DFT results

| Crystal | Space group | Theory | Result |
|---|---|---|---|
| DyCuSi | P63/mmc | r2SCAN | phonon-limited resistivity at room temperature along the most conductive direction (r2SCAN) 34.97 uOhm cm; ratio of the largest to the smallest principal resistivity calculated with r2SCAN 3.23; r2SCAN electron-phonon resistivity at 77 K in the Ziman approximation 6.76 uOhm cm; phonon-limited temperature coefficient of resistivity α (r2SCAN, 300 K) 0.370 % per K; Drude relaxation time at room temperature (r2SCAN) 12.5 fs; unscreened plasma frequency ωp from the r²SCAN functional 2.93 eV |
| DyCuZnAl2 | I4mm | r2SCAN | phonon-limited resistivity at room temperature along the most conductive direction (r2SCAN) 9.42 uOhm cm; ratio of the largest to the smallest principal resistivity calculated with r2SCAN 1.27; r2SCAN electron-phonon resistivity at 77 K in the Ziman approximation 1.65 uOhm cm; phonon-limited temperature coefficient of resistivity α (r2SCAN, 300 K) 0.365 % per K; Drude relaxation time at room temperature (r2SCAN) 13.9 fs; unscreened plasma frequency ωp from the r²SCAN functional 5.89 eV |
| La2Dy3Ge4 | P21/c | r2SCAN | phonon-limited resistivity at room temperature along the most conductive direction (r2SCAN) 180.53 uOhm cm |
| ScCuGa4 | I4/mmm | r2SCAN | phonon-limited resistivity at room temperature along the most conductive direction (r2SCAN) 11.40 uOhm cm; ratio of the largest to the smallest principal resistivity calculated with r2SCAN 1.66; r2SCAN electron-phonon resistivity at 77 K in the Ziman approximation 2.22 uOhm cm; phonon-limited temperature coefficient of resistivity α (r2SCAN, 300 K) 0.358 % per K; Drude relaxation time at room temperature (r2SCAN) 10.2 fs; unscreened plasma frequency ωp from the r²SCAN functional 6.05 eV |
| PmMgIr | P21/m | r2SCAN | phonon-limited resistivity at room temperature along the most conductive direction (r2SCAN) 24.67 uOhm cm |
| LiZr3N4 | I4/mmm | r2SCAN | phonon-limited resistivity at room temperature along the most conductive direction (r2SCAN) 19.99 uOhm cm; ratio of the largest to the smallest principal resistivity calculated with r2SCAN 1.66; r2SCAN electron-phonon resistivity at 77 K in the Ziman approximation 1.55 uOhm cm; phonon-limited TCR at room temperature 0.470 % per K; Drude relaxation time at room temperature (r2SCAN) 9.7 fs; unscreened plasma frequency ωp from the r²SCAN functional 4.67 eV |
| Hf2SiAsTe2 | P-4m2 | r2SCAN | phonon-limited resistivity at room temperature along the most conductive direction (r2SCAN) 11.09 uOhm cm; ratio of the largest to the smallest principal resistivity calculated with r2SCAN 37.04; r2SCAN electron-phonon resistivity at 77 K in the Ziman approximation 2.22 uOhm cm; phonon-limited temperature coefficient of resistivity α (r2SCAN, 300 K) 0.381 % per K; Drude relaxation time at room temperature (r2SCAN) 19.8 fs; unscreened plasma frequency ωp from the r²SCAN functional 3.89 eV |
| Pd5InAs | P4/mmm | r2SCAN | phonon-limited resistivity at room temperature along the most conductive direction (r2SCAN) 9.79 uOhm cm; ratio of the largest to the smallest principal resistivity calculated with r2SCAN 1.56; r2SCAN electron-phonon resistivity at 77 K in the Ziman approximation 2.35 uOhm cm; phonon-limited temperature coefficient of resistivity α (r2SCAN, 300 K) 0.352 % per K; Drude relaxation time at room temperature (r2SCAN) 35.5 fs; unscreened plasma frequency ωp from the r²SCAN functional 3.27 eV |
| K2YO2 | P-3m1 | r2SCAN | phonon-limited resistivity at room temperature along the most conductive direction (r2SCAN) 2.38 uOhm cm; ratio of the largest to the smallest principal resistivity calculated with r2SCAN 593.69; r2SCAN electron-phonon resistivity at 77 K in the Ziman approximation 0.56 uOhm cm; phonon-limited temperature coefficient of resistivity α (r2SCAN, 300 K) 0.374 % per K; Drude relaxation time at room temperature (r2SCAN) 211.8 fs; unscreened plasma frequency ωp from the r²SCAN functional 2.55 eV |
| Sc6Ti2N7 | Fm-3m | r2SCAN | phonon-limited resistivity at room temperature along the most conductive direction (r2SCAN) 30.93 uOhm cm; ratio of the largest to the smallest principal resistivity calculated with r2SCAN 1.00; resistivity due to phonon scattering at 77 K, calculated with Ziman's formula 2.11 uOhm cm; phonon-limited temperature coefficient of resistivity α (r2SCAN, 300 K) 0.454 % per K; Drude relaxation time at room temperature (r2SCAN) 11.1 fs; unscreened plasma frequency ωp from the r²SCAN functional 3.78 eV |
| Ti5ReOs4 | R-3m | r2SCAN | phonon-limited resistivity at room temperature along the most conductive direction (r2SCAN) 4.95 uOhm cm; ratio of the largest to the smallest principal resistivity calculated with r2SCAN 1.10; resistivity due to phonon scattering at 77 K, calculated with Ziman's formula 0.62 uOhm cm; phonon-limited temperature coefficient of resistivity α (r2SCAN, 300 K) 0.383 % per K; Drude relaxation time at room temperature (r2SCAN) 37.8 fs; unscreened plasma frequency ωp from the r²SCAN functional 5.03 eV |
| Sc2O | I41/amd | r2SCAN | phonon-limited resistivity at room temperature along the most conductive direction (r2SCAN) 39.81 uOhm cm; ratio of the largest to the smallest principal resistivity calculated with r2SCAN 1.59; resistivity due to phonon scattering at 77 K, calculated with Ziman's formula 4.83 uOhm cm; phonon-limited temperature coefficient of resistivity α (r2SCAN, 300 K) 0.412 % per K; Drude relaxation time at room temperature (r2SCAN) 13.8 fs; unscreened plasma frequency ωp from the r²SCAN functional 2.59 eV |
| PdAs2 | Pnnm | r2SCAN | phonon-limited resistivity at room temperature along the most conductive direction (r2SCAN) 16.16 uOhm cm; ratio of the largest to the smallest principal resistivity calculated with r2SCAN 1.28; r2SCAN electron-phonon resistivity at 77 K in the Ziman approximation 2.58 uOhm cm; phonon-limited temperature coefficient of resistivity α (r2SCAN, 300 K) 0.368 % per K; Drude relaxation time at room temperature (r2SCAN) 22.7 fs; unscreened plasma frequency ωp from the r²SCAN functional 3.50 eV |
| HfTi2C3 | P-3m1 | r2SCAN | phonon-limited resistivity at room temperature along the most conductive direction (r2SCAN) 12.75 uOhm cm; ratio of the largest to the smallest principal resistivity calculated with r2SCAN 1.08; r2SCAN electron-phonon resistivity at 77 K in the Ziman approximation 0.65 uOhm cm; phonon-limited temperature coefficient of resistivity α (r2SCAN, 300 K) 0.529 % per K; Drude relaxation time at room temperature (r2SCAN) 25.6 fs; unscreened plasma frequency ωp from the r²SCAN functional 3.78 eV |
| Y3SiSe2 | Immm | r2SCAN | phonon-limited resistivity at room temperature along the most conductive direction (r2SCAN) 17.11 uOhm cm; ratio of the largest to the smallest principal resistivity calculated with r2SCAN 1.22; r2SCAN electron-phonon resistivity at 77 K in the Ziman approximation 2.79 uOhm cm; phonon-limited temperature coefficient of resistivity α (r2SCAN, 300 K) 0.369 % per K; electron momentum relaxation time at room temperature (Drude model) 15.6 fs; unscreened plasma frequency ωp from the r²SCAN functional 4.02 eV |
| La3ThSi8 | P6/mmm | r2SCAN | phonon-limited resistivity at room temperature along the most conductive direction (r2SCAN) 27.13 uOhm cm; ratio of the largest to the smallest principal resistivity calculated with r2SCAN 2.49; r2SCAN electron-phonon resistivity at 77 K in the Ziman approximation 4.80 uOhm cm; phonon-limited temperature coefficient of resistivity α (r2SCAN, 300 K) 0.380 % per K; Drude relaxation time at room temperature (r2SCAN) 5.2 fs; unscreened plasma frequency ωp from the r²SCAN functional 5.29 eV |
| Nb3SiC3 | P63/mmc | r2SCAN | phonon-limited resistivity at room temperature along the most conductive direction (r2SCAN) 49.17 uOhm cm; ratio of the largest to the smallest principal resistivity calculated with r2SCAN 1.32; r2SCAN electron-phonon resistivity at 77 K in the Ziman approximation 6.42 uOhm cm; phonon-limited temperature coefficient of resistivity α (r2SCAN, 300 K) 0.407 % per K; Drude relaxation time at room temperature (r2SCAN) 6.4 fs; unscreened plasma frequency ωp from the r²SCAN functional 3.79 eV |
| Y4InS3 | Pm-3m | r2SCAN | phonon-limited resistivity at room temperature along the most conductive direction (r2SCAN) 29.80 uOhm cm; ratio of the largest to the smallest principal resistivity calculated with r2SCAN 1.00; r2SCAN electron-phonon resistivity at 77 K in the Ziman approximation 4.89 uOhm cm; phonon-limited temperature coefficient of resistivity α (r2SCAN, 300 K) 0.360 % per K; Drude relaxation time at room temperature (r2SCAN) 15.2 fs; unscreened plasma frequency ωp from the r²SCAN functional 3.29 eV |
| KAg3Au2 | P6/mmm | r2SCAN | phonon-limited resistivity at room temperature along the most conductive direction (r2SCAN) 3.83 uOhm cm; ratio of the largest to the smallest principal resistivity calculated with r2SCAN 3.41; r2SCAN electron-phonon resistivity at 77 K in the Ziman approximation 1.63 uOhm cm; phonon-limited temperature coefficient of resistivity α (r2SCAN, 300 K) 0.340 % per K; Drude relaxation time at room temperature (r2SCAN) 18.5 fs; unscreened plasma frequency ωp from the r²SCAN functional 6.05 eV |
| Mo7Si | Pm-3 | r2SCAN | phonon-limited resistivity at room temperature along the most conductive direction (r2SCAN) 46.61 uOhm cm; ratio of the largest to the smallest principal resistivity calculated with r2SCAN 1.00; r2SCAN electron-phonon resistivity at 77 K in the Ziman approximation 5.87 uOhm cm; phonon-limited temperature coefficient of resistivity α (r2SCAN, 300 K) 0.374 % per K; Drude relaxation time at room temperature (r2SCAN) 6.0 fs; unscreened plasma frequency ωp from the r²SCAN functional 4.18 eV |
| LiAg2Sb | I4/mmm | r2SCAN | phonon-limited resistivity at room temperature along the most conductive direction (r2SCAN) 24.00 uOhm cm; ratio of the largest to the smallest principal resistivity calculated with r2SCAN 1.50; r2SCAN electron-phonon resistivity at 77 K in the Ziman approximation 6.45 uOhm cm; phonon-limited temperature coefficient of resistivity α (r2SCAN, 300 K) 0.346 % per K; Drude relaxation time at room temperature (r2SCAN) 9.5 fs; unscreened plasma frequency ωp from the r²SCAN functional 4.08 eV |
| YNi2CuZn2 | Cmmm | r2SCAN | phonon-limited resistivity at room temperature along the most conductive direction (r2SCAN) 6.75 uOhm cm; ratio of the largest to the smallest principal resistivity calculated with r2SCAN 2.11; r2SCAN electron-phonon resistivity at 77 K in the Ziman approximation 1.63 uOhm cm; phonon-limited temperature coefficient of resistivity α (r2SCAN, 300 K) 0.359 % per K; Drude relaxation time at room temperature (r2SCAN) 15.9 fs; unscreened plasma frequency ωp from the r²SCAN functional 5.48 eV |
| DyNiCuSi2 | I-4m2 | r2SCAN | phonon-limited resistivity at room temperature along the most conductive direction (r2SCAN) 8.14 uOhm cm; ratio of the largest to the smallest principal resistivity calculated with r2SCAN 1.61; r2SCAN electron-phonon resistivity at 77 K in the Ziman approximation 1.50 uOhm cm; phonon-limited temperature coefficient of resistivity α (r2SCAN, 300 K) 0.382 % per K; Drude relaxation time at room temperature (r2SCAN) 14.7 fs; unscreened plasma frequency ωp from the r²SCAN functional 5.54 eV |
| TiMo2C2 | R-3m | r2SCAN | phonon-limited resistivity at room temperature along the most conductive direction (r2SCAN) 22.40 uOhm cm; ratio of the largest to the smallest principal resistivity calculated with r2SCAN 1.19; r2SCAN electron-phonon resistivity at 77 K in the Ziman approximation 2.60 uOhm cm; phonon-limited temperature coefficient of resistivity α (r2SCAN, 300 K) 0.423 % per K; Drude relaxation time at room temperature (r2SCAN) 5.6 fs; unscreened plasma frequency ωp from the r²SCAN functional 6.08 eV |
| SrCo2Ga3Al6 | P6/mmm | r2SCAN | phonon-limited resistivity at room temperature along the most conductive direction (r2SCAN) 9.01 uOhm cm; ratio of the largest to the smallest principal resistivity calculated with r2SCAN 2.09; r2SCAN electron-phonon resistivity at 77 K in the Ziman approximation 1.77 uOhm cm; phonon-limited temperature coefficient of resistivity α (r2SCAN, 300 K) 0.383 % per K; Drude relaxation time at room temperature (r2SCAN) 29.7 fs; unscreened plasma frequency ωp from the r²SCAN functional 3.46 eV |
| ScTiBe10 | P6/mmm | r2SCAN | phonon-limited resistivity at room temperature along the most conductive direction (r2SCAN) 17.41 uOhm cm; ratio of the largest to the smallest principal resistivity calculated with r2SCAN 1.41; r2SCAN electron-phonon resistivity at 77 K in the Ziman approximation 1.87 uOhm cm; phonon-limited TCR at room temperature 0.451 % per K; Drude relaxation time at room temperature (r2SCAN) 14.7 fs; unscreened plasma frequency ωp from the r²SCAN functional 3.93 eV |
| TiBeB | P63/mmc | r2SCAN | phonon-limited resistivity at room temperature along the most conductive direction (r2SCAN) 14.00 uOhm cm; ratio of the largest to the smallest principal resistivity calculated with r2SCAN 1.00; resistivity due to phonon scattering at 77 K, calculated with Ziman's formula 0.78 uOhm cm; phonon-limited temperature coefficient of resistivity α (r2SCAN, 300 K) 0.478 % per K; Drude relaxation time at room temperature (r2SCAN) 12.1 fs; unscreened plasma frequency ωp from the r²SCAN functional 5.37 eV |
| CaNiGe2 | Cmcm | r2SCAN | phonon-limited resistivity at room temperature along the most conductive direction (r2SCAN) 16.22 uOhm cm; ratio of the largest to the smallest principal resistivity calculated with r2SCAN 2.06; r2SCAN electron-phonon resistivity at 77 K in the Ziman approximation 3.80 uOhm cm; phonon-limited temperature coefficient of resistivity α (r2SCAN, 300 K) 0.356 % per K; Drude relaxation time at room temperature (r2SCAN) 9.4 fs; unscreened plasma frequency ωp from the r²SCAN functional 4.88 eV |
| Hf4C3N | Pm-3m | r2SCAN | phonon-limited resistivity at room temperature along the most conductive direction (r2SCAN) 14.12 uOhm cm; ratio of the largest to the smallest principal resistivity calculated with r2SCAN 1.00; r2SCAN electron-phonon resistivity at 77 K in the Ziman approximation 1.32 uOhm cm; phonon-limited temperature coefficient of resistivity α (r2SCAN, 300 K) 0.480 % per K; Drude relaxation time at room temperature (r2SCAN) 13.6 fs; unscreened plasma frequency ωp from the r²SCAN functional 5.04 eV |
| Sc3CuAl7Ge | Pmmm | r2SCAN | phonon-limited resistivity at room temperature along the most conductive direction (r2SCAN) 10.78 uOhm cm; ratio of the largest to the smallest principal resistivity calculated with r2SCAN 1.31; r2SCAN electron-phonon resistivity at 77 K in the Ziman approximation 1.45 uOhm cm; phonon-limited temperature coefficient of resistivity α (r2SCAN, 300 K) 0.387 % per K; Drude relaxation time at room temperature (r2SCAN) 15.3 fs; unscreened plasma frequency ωp from the r²SCAN functional 5.13 eV |
| LiAu4 | I4/m | r2SCAN | phonon-limited resistivity at room temperature along the most conductive direction (r2SCAN) 6.50 uOhm cm; ratio of the largest to the smallest principal resistivity calculated with r2SCAN 1.04; r2SCAN electron-phonon resistivity at 77 K in the Ziman approximation 1.38 uOhm cm; phonon-limited temperature coefficient of resistivity α (r2SCAN, 300 K) 0.347 % per K; Drude relaxation time at room temperature (r2SCAN) 15.2 fs; unscreened plasma frequency ωp from the r²SCAN functional 6.98 eV |
| TiV2C3 | P-3m1 | r2SCAN | phonon-limited resistivity at room temperature along the most conductive direction (r2SCAN) 47.61 uOhm cm; ratio of the largest to the smallest principal resistivity calculated with r2SCAN 1.10; r2SCAN electron-phonon resistivity at 77 K in the Ziman approximation 4.23 uOhm cm; phonon-limited temperature coefficient of resistivity α (r2SCAN, 300 K) 0.430 % per K; Drude relaxation time at room temperature (r2SCAN) 5.5 fs; unscreened plasma frequency ωp from the r²SCAN functional 4.25 eV |